First-principles data

- ordered Hf$_{0.5}$Ti$_{0.5}$ [Cm]: DFT (PBEsol) a 10.93 Å, unit cell dimension b 3.058 Å, unit-cell parameter c 7.116 Å